DFT results

DFT (LDA) gives SnSi3CGe3 (Pmm2) a DOS within ~0.4 eV of E_F of 0.159 states/eV per atom.

DFT-HSE06 predicts that Mg6STe4Se (C2) has a calculated density of 4.486 g/cc, a mean nearest-neighbour distance of 2.754 angstrom, a lattice parameter a of 7.049 angstrom, a cell parameter along the b axis of 12.20 angstrom, a cell parameter along the c axis of 6.994 angstrom and a β (conventional cell) of 109.2 deg.

DFT-HSE06 predicts that MgMnVP2O8F2 (P-1) has a calculated electronic gap between occupied and empty levels of 0.608 eV and a largest atomic spin magnetic moment of 3.660 μ_B.

DFT-HSE06 predicts that the point defect V_Cd[0] in BeCdSSe (P3m1) (relative to the pure elements, supercell of 36 atoms) (remark: doubtful: it includes the strain energy of another functional's geometry) has an E_form of 2.37 eV.

DFT-HSE06 gives Y3ScPt4Ag4 (Cm) a DOS within ~0.4 eV of E_F of 0.404 states/eV per atom and a ΔH_mix relative to YPtAg (Cmcm) and ScPtAg (Cmcm) of 10.33 meV atom⁻¹.

DFT-PBEsol gives a (11-20)-oriented slab of GdCuO2 (slab thickness of about 7 Å, indexed in the ordered cell, Gd atoms nearest the surface replaced with La) an electron affinity χ of 1.32 eV.

DFT-PBEsol predicts that Ti3MoCu2 (P4/mmm) has an E_form of -0.11 eV/atom.

DFT-r2SCAN predicts that RhCo3 (P4/mmm) has a magnetic moment of 1.61 μ_B/atom.

EV93 gives a (010) slab of PbS (P21/m) (6.0 Å thick film) an E_vac − E_VBM of 4.88 eV. When PbS (Fm-3m) is measured, the ionisation energy is 5 eV (photoemission threshold).

HISS gives SrCaHgP2 (Cmc21) a calculated maximum gap around the Fermi energy of 1.468 eV and a calculated electronic gap between occupied and empty levels of 1.468 eV.

PET-OMat-S (machine-learned potential) gives vanadium at the Mo position in NbMoCr4 (F-43m) (1-in-4 replacement) an energy of substitution of -0.14 eV.

PET-OMat-S (machine-learned potential) gives Sn (Cmcm) an elastic Debye temperature θ_D of 173.6 K. Experiment gives Sn (I41/amd) a Debye temperature of 200 K (low-temperature value).

DFT-PBEsol predicts that the point defect Cd_Ca in CaMg2Au2 (I4/mmm) (1-in-5 replacement) has a DOS within ~0.4 eV of E_F of 0.400 states/eV per atom.

optB88-vdW gives a (100) slab of KAuBr3 (C2/m) (21.5 Å thick film) an E_vac − E_VBM of 5.73 eV.

MS-B86bl gives the point defect W_Sb (site 2 of 2) in hexagonal GeSb4Te7 (1-in-16 replacement) (remark: doubtful: it includes the strain energy of another functional's geometry) an energy of substitution of 1.84 eV.

DFT-PBEsol predicts that the (001) surface of Ti8Zn (I4/mmm) (7.8 Å film) has a surface energy of 1.85 J m⁻².

DFT-PBEsol gives the (11-20) surface of In3Te2 (R-3m) (4.3 Å film) a work function of 4.76 eV.

DFT-r2SCAN predicts that the point defect Ga_Ti in Ti3Sn (Pm-3m) (1-in-24 replacement) has a mean dopant–neighbour distance over the 12 closest atoms of 2.914 angstrom and a change in cell volume per atom of -0.338 %.

TASK predicts that Hf substituting for Al in AlN (F-43m) (6.25% Hf) (remark: doubtful) has a net μ_spin per cell of 0.180 μ_B and a largest atomic spin magnetic moment of 0.042 μ_B.

DFT-PBEsol gives the (100) surface of La2Cu2Ga (Immm) (6.4 Å film) a surface energy of 1.10 J m⁻².

r2SCAN+rVV10 gives Ti2Ag5 (I4/mmm) (remark: doubtful: it includes the strain energy of another functional's geometry) an E_form of -0.03 eV/atom.

DFT-PBEsol gives Mg4AgGa5 (P4/mmm) (remark: doubtful) a DOS within ~0.2 eV of E_F of 0.321 states/eV per atom.

HLE16 predicts that the (010) surface of Na2HOBr (P21/m) (3.7 Å film) has an E_vac − E_VBM of 7.06 eV.

DFT-r2SCAN predicts that a (100) slab of Mg3SSe2 (Immm) (7.6 Å thick film) has an electron affinity χ of 3.31 eV.